Calculated properties

an O vacancy with added N near the interface of amorphous SiO2 on amorphous InGaZnO4, 3.3 Å into the amorphous InGaZnO4 from interface 1 by HISS (remark: one site in one model; shallow levels aren't counted; the passivant doesn't stay bonded at the defect; includes a wider rearrangement of the stack; its depth differs with its charge) → stable charge state at the VBM of amorphous InGaZnO₄ 4 e, stable charge state with the Fermi level at the conduction band minimum of a-InGaZnO₄ -1 e
single oxygen vacancy flanked by 2 N that substitute for 2 O, near the interface of amorphous Al₂O₃ on amorphous InGaZnO₄, z = 0.6 Å into amorphous Al₂O₃, with z = 0 at interface 1 by HISS (remark: one site in one model; shallow levels aren't counted; a nearby site is lower; a lower state of another sort isn't counted; the defect moves or rebonds away from this site; includes a wider rearrangement of the stack) → stable charge state at the VBM of amorphous InGaZnO₄ 4 e, stable charge state with the Fermi level at the conduction band minimum of a-InGaZnO₄ 0.00 e